{"compound": "added sodium atom in borosilicate glass with B:Si = 4:15", "system": "charge q = +1, EF − E_VBM = Eg/2, mean of the per-cell minimum-energy sites", "method": "PBEsol on r2SCAN geometries", "remark": "not checked against measurements; the glass is a bond-switching model", "formation energy in the Na-rich limit (bulk Na reference) [eV]": -1.52, "incorporation energy relative to an isolated Na atom [eV]": -2.68}
{"compound": "gas-phase insertion TS for MoO2Br2 + SiH2 → MoO2(SiH2Br)Br", "system": "step 2 of the 2-step singlet mechanism", "method": "ωB97X-D3(BJ)", "unsigned imaginary frequency νi [cm-1]": 75, "net Hirshfeld charge on the first reactant moiety [e]": -0.09}
{"compound": "wurtzite indium(III) nitride", "space_group": "P6_3mc", "system": "H at an interstitial site, N_defect = 1e20 cm^-3, charge state +1, free-carrier scattering omitted", "method": "HSE06 (partly with r2SCAN force constants) + T-matrix and Boltzmann transport", "remark": "the same calculation in r2SCAN missed its lab check on dopants that give free carriers; the defect's scattering is probably a little low; from a small supercell, whose images affect the defect strongly; rough, as an atom is too loosely held to be harmonic", "in-plane (⊥ c) lattice thermal conductivity at 300 K [W/m-K]": 66.1, "phonon thermal conductivity parallel to the c-axis at T = 300 K [W/m-K]": 73.5}
{"compound": "reaction HI* → H* + I* on Si-terminated TiSi(210) (axes b < c < a)", "method": "optB88-vdW//rev-vdW-DF2", "remark": "not checked against measurements", "ΔE_rxn (species adsorbed separately) [eV]": -1.14}
{"compound": "substitutional Ti at the Co site 2.1 Å below the Al/Co-terminated CoAl(110) surface", "method": "rev-vdW-DF2", "remark": "this method missed its lab check on pure metals", "substitution energy of Ti for Co relative to solid Ti and ferromagnetic bulk Co [eV]": 0.41, "segregation energy ΔE_seg referenced to a like site 4.1 Å beneath the surface (negative values favour this site) [eV]": -1.24}
{"compound": "hexagonal KAu5", "space_group": "P6/mmm", "system": "r²SCAN geometry", "method": "hybrid DFT (HSE06)", "Fermi velocity averaged over the Fermi surface [×10⁵ m/s]": 12.3}
{"compound": "bare (111) face of copper", "system": "reaction Et2S2 → C2H5S* + C2H5S* (Et2S2 = diethyl disulfide), 0.88 nm² supercell", "method": "rev-vdW-DF2//r2SCAN+rVV10", "remark": "not checked against measurements", "adsorbed-product state energy with respect to the isolated reactants [eV]": -2.29}
{"compound": "breakdown of Al(C2H5)3Br already adsorbed on Al/Sc-terminated Al3Sc(111) into Al(C2H5)2Br* and C2H5*", "method": "harmonic transition-state theory on r2SCAN+rVV10//rev-vdW-DF2", "remark": "the same calculation in rev-vdW-DF2 missed its lab check on barriers; DFT didn't follow the whole path", "200 °C forward rate constant, log10(k/s⁻¹)": 9.1, "300 °C forward rate constant, log10(k/s⁻¹)": 9.5, "400 °C forward rate constant, log10(k/s⁻¹)": 9.9, "base-10 logarithm of the per-site reverse rate constant in s⁻¹ at 300 °C and unit coverages": 4.0}
{"compound": "HfO2(-111) (monoclinic, hydroxylated, 2.3 terminal OH nm⁻² + 2.3 bridging OH nm⁻²)", "system": "Hf atom (in Cl3Hf; bonded to 3 Cl, and to 3 O of the surface) of reacted HfCl4 (split into Cl3Hf (on Hf and O) and Cl (on Hf)), areal coverage of 0.76 per square nanometer", "method": "HSE06 ΔSCF on r2SCAN+rVV10 geometries", "remark": "its lab check passed, but had no case like this; its calibration, in a metal, may not carry over; other products may be lower; less sure for a transition metal in a compound", "Hf 4f7/2 binding energy (referenced to the vacuum level of the adsorbate-free surface, calibrated to one measured line) [eV]": 21.92}
{"compound": "PH3 adsorbed on bare cubic TaN(100), distorted", "system": "coverage 0.65 per nm², intact", "method": "rev-vdW-DF2", "remark": "the same calculation in r2SCAN+rVV10 missed its lab check; the thin slab distorts; the surface is metastable, as it has a lower form", "adsorption energy E_ads (negative = exothermic) [eV]": -0.95}
{"compound": "reaction Mo(N(CH3)2)* → Mo(CH3NCH2)* + H* on Mo(110)", "method": "harmonic transition-state theory on rev-vdW-DF2", "remark": "this method missed its lab check on barriers", "200 °C forward rate constant, log10(k/s⁻¹)": 6.9, "300 °C forward rate constant, log10(k/s⁻¹)": 7.9, "400 °C forward rate constant, log10(k/s⁻¹)": 8.7, "base-10 logarithm of the per-site reverse rate constant in s⁻¹ at 300 °C and unit coverages": 0.4}
{"compound": "originally bare a-InGaZnO4 slab with 0.9 S atoms/nm² substituted on O sites", "system": "reaction O(surface) + 1/2 S2(g) → S(surface) + 1/2 O2(g), 1.16 nm² surface cell", "method": "rev-vdW-DF2//r2SCAN+rVV10", "remark": "not checked against measurements; one patch of a glass that a learned potential made", "cumulative average reaction energy up to this coverage, starting from zero [eV]": 0.28}
{"compound": "3C-SiC (F-43m) with Al on 3.12% of the Si sites (1.5×10²¹ cm⁻³)", "system": "periodic array of neutral dopants, at the undoped r2SCAN lattice, no spin-orbit coupling", "method": "TASK on r2SCAN geometries", "remark": "not checked against measurements", "band velocity renormalization v/v_undoped at the Fermi surface (corrected for Brillouin-zone folding)": 0.95, "Fermi-surface spectral weight of the unfolded band [%]": 87, "Al character of the band at the Fermi surface [%]": 2.5, "fraction of the band on the replaced host atom prior to doping, at the Fermi surface [%]": 0.8}
{"compound": "polar orthorhombic (Pca21) ZrO2 with Gd on 6.25% of the cation sites and compensating vacancies on 1.56% of the O sites", "system": "stress-free, one quasi-random Zr30Gd2O63 cell", "method": "hybrid DFT (HSE06)", "remark": "not checked against measurements", "mean optical dielectric constant": 4.61}
{"compound": "gaseous IrBr2", "system": "name: iridium dibromide", "method": "B2GP-PLYP-D3(BJ)//ωB97X-D3(BJ)", "remark": "not checked against measurements; a ground state's spin is unsure", "adiabatic ionisation potential (AIP) [eV]": 9.51}
{"compound": "(2×1)-reconstructed Si(100) carrying one H on every dimer atom", "system": "etch step H2O2(g) → H2O (near the surface, with no covalent bond to it) + O (on its neighbour Si and the site's own Si), with the surface's Si-Si (the named bond) parted (the first reaction of H2O2 near the Si-Si back bond of (*Si)SiF3; once the site has reacted with 2 HF), 1.18 nm² surface cell", "method": "transition-state theory on RPBE//r2SCAN+rVV10", "remark": "r2SCAN+rVV10 missed its lab check on barriers; another bond may react more easily", "common logarithm of the reaction frequency per free site in s⁻¹ at 25 °C, gas supplied at 1 Torr": -11.9, "common logarithm of the reaction frequency per free site in s⁻¹ at 250 °C, gas supplied at 1 Torr": -6.1, "common logarithm of the reaction frequency per free site in s⁻¹ at 600 °C, gas supplied at 1 Torr": -2.9}
{"compound": "single potassium adatom on suspended monolayer WSe2 (1H polytype) without defects", "method": "r2SCAN+rVV10", "remark": "this method missed its lab check", "E_ads at the most favorable site, referenced to the isolated atom, positive for binding [eV]": 1.22, "energy at the penetration transition state, referenced to the free atom [eV]": 7.32, "energy at the most stable site relative to bulk K [eV]": -0.30, "E_f of the penetration transition state (μ_K = bulk K) [eV]": 8.24}
{"compound": "fcc Cu(111) / ≈5 Å melt-quenched a-TaN / fcc Cu(111)", "system": "E_min of 3 small samples, layers bottom to top, close-packed rows parallel, leads mutually aligned", "method": "DFT-PBEsol", "remark": "the same calculation in r2SCAN missed its lab check; a learned potential made the glass; the film has reacted with the leads", "minimum rigid work of separation over all cuts [J/m2]": 2.87, "work of separation after relaxation at the weakest rigid cleavage plane [J/m2]": 1.95, "unrelaxed separation work between the underlying Cu and the TaN [J/m2]": 3.51, "unrelaxed work of separation of the TaN/upper Cu interface [J/m2]": 2.87}
{"compound": "a shorted capacitor of wurtzite Al0.67Sc0.33N (0001) between Al(111) electrodes", "system": "10 cation planes thick, ordered alloy with zigzag chains of the rarer cation, fcc Al strained to fit the film, abrupt single-domain model", "method": "PBEsol with a finer k-mesh on r2SCAN+rVV10 geometries", "remark": "the same calculation in r2SCAN+rVV10 missed its lab check; an electrode reconstructed; includes any change in the interface's bonding", "Φn(P away from electrode) − Φn(P toward electrode) [eV]": -0.14}
{"compound": "single rhenium adatom on suspended monolayer WS2 (1H polytype) without defects", "system": "in its adsorbed configuration", "method": "r2SCAN+rVV10", "Bader charge on the Re atom [e]": 0.59, "Hirshfeld atomic spin moment, Re [μ_B]": 1.78, "spin moment of the whole cell (N↑ − N↓) [μ_B]": 3, "d_min(Re–S) [angstrom]": 2.23, "d_min(Re–W) [angstrom]": 2.85}
{"compound": "fcc Ir Σ9 (221)[1-10] symmetrical tilt grain boundary containing N", "system": "interstitial dopant, areal concentration 4.51×10¹⁸ m⁻²", "method": "PBEsol + Landauer transport", "remark": "the same calculation in r2SCAN missed its lab check on pure metals' clean boundaries; may not be converged", "change in specific resistance relative to the clean grain boundary [fΩ m²]": 0.1, "specific resistance [fΩ m²]": 0.710, "average electron reflection coefficient [%]": 58.4, "conductance per area from the Landauer formula [×10¹⁵ S/m²]": 0.8220}
{"compound": "Al(N(CH3)2)2(iPr-amd) adsorbed on Al/Ni-terminated NiAl(110)", "system": "iPr-amd: N,N'-diisopropylacetamidinate", "method": "r2SCAN+rVV10//rev-vdW-DF2", "remark": "the same calculation in rev-vdW-DF2 missed its lab check", "E_ads (negative if bound) [eV]": -2.17, "E_f (vs. Al(s), CH4(g), NH3(g), H2(g)) [eV]": 7.97}
{"compound": "one Pt atom on free-standing monolayer 1H-MoTe2 with O in place of one Te of the upper face", "system": "where it lands from above, in a periodic sheet of 63 atoms", "method": "HSE06+rVV10 on r2SCAN+rVV10 geometries", "highest occupied eigenvalue aligned to the electrostatic vacuum potential on the atom's side [eV]": -5.22, "lowest unoccupied eigenvalue aligned to the electrostatic vacuum potential on the atom's side [eV]": -4.05}
{"compound": "Σ61 (11 1 0)[001] symmetric tilt grain boundary in bcc W", "method": "DFT (r2SCAN)", "remark": "not checked against measurements", "work of separation relative to the crystal's relaxed free surfaces [J/m2]": 6.91, "bulk work of separation W_sep for the same planes as the GB [J/m2]": 8.70}
{"compound": "rock salt Al0.75Sc0.25N with La on 8.33% of the cation sites", "system": "stress-free, one quasi-random Al32Sc12La4N48 cell", "method": "DFT (r2SCAN)", "remark": "the same calculation in r2SCAN+rVV10 missed its lab check", "energy difference from the wurtzite phase, E − E_wurtzite [meV per formula unit]": 316.1}
{"compound": "fourth transition state in the aqueous cleavage of the Si-N bond of Si(NH2)2F-NHSiH3 (a cluster model of silicon nitride) by F⁻", "system": "4 further explicit waters, etchant at 1 mol/L, associative path; at this point: H transfer", "method": "ωB97M-V/SMD//B3LYP-D4", "Si-N Wiberg bond order (bond to the leaving group)": 0.50, "q_IAO(central Si) [e]": 1.82, "leaving-nitrogen IAO charge [e]": -1.04}
{"compound": "free-standing (001)-cut slab of Pbca TiO2 (brookite) containing 6 layers of metal atoms", "system": "HCl adsorbed on both surfaces at 2 per 50 Å² each, indexed to lattice parameters 9.2, 5.4 and 5.1 Å", "method": "r2SCAN+rVV10", "remark": "not checked against measurements", "cation layer 1–2 spacing change vs. bulk (layer 1 at surface, avg. of both sides) [%]": -0.8, "cation layer 2–3 spacing change vs. bulk (layer 1 at surface, avg. of both sides) [%]": 0.4, "cation layer 3–4 spacing change vs. bulk (layer 1 at surface, avg. of both sides) [%]": 0.0}
{"compound": "gaseous C2HCl3", "system": "name: trichloroethylene", "method": "ωB97M-V//ωB97X-D3(BJ)", "Cl(3p) character of the hole left by vertical ionisation [%]": 52, "C(2p) character of the hole left by vertical ionisation [%]": 44, "vacated-MO fraction outside the free atoms' occupied AO shells (vertical ionization) [%]": 4, "r_rms of the orbital vacated on vertical ionisation [angstrom]": 1.9}
{"compound": "rhombohedral aluminum trifluoride", "system": "Co at an interstitial site", "method": "DFT (r2SCAN)", "remark": "a lower state may be missing; the guest may have taken a host atom's site", "N_unpaired (q = +3)": 4, "local magnetic moment on the Co atom in charge state +3, within its PAW sphere [μ_B]": 3.22}
{"compound": "wurtzite ZnO with Ca on 8.33% of the cation sites", "system": "(0001) film at 0% biaxial strain, one quasi-random Zn44Ca4O48 cell, single domain", "method": "r2SCAN+rVV10", "remark": "not checked against measurements", "e33 [C/m²]": 1.50, "e31 [C/m²]": -0.66, "e15 [C/m²]": -0.50, "e31,f piezoelectric coefficient of a substrate-clamped film [C/m²]": -1.60}
{"compound": "single Rh adatom at a B-type step on Rh(111) with 50% Ru in the edge row, at every other site", "method": "transition-state theory on PBEsol", "remark": "the same calculation in r2SCAN+rVV10 missed its lab check on barriers; the added element's arrangement is assumed", "hopping rate per path for step descent at 25 °C [s⁻¹]": 1.8e+07, "hopping rate per path for step descent at 100 °C [s⁻¹]": 1.8e+08, "hopping rate per path for step descent at 250 °C [s⁻¹]": 2.5e+09, "hopping rate per path for step descent at 400 °C [s⁻¹]": 1.1e+10}
{"compound": "tetragonal GeSi3", "space_group": "P-4m2", "system": "Ir substituting for Si, ordered alloy, Wyckoff position 1c coordinated by 4 Si atoms at 2.36 Å on average", "method": "r2SCAN with HSE06 band edges", "remark": "spin-orbit coupling matters here, and is left out; less sure for a partly filled d or f shell; this method missed its lab check", "donor level (1+/0) above Ev [eV]": 0.52, "donor ionization energy (1+/0) [eV]": 0.41}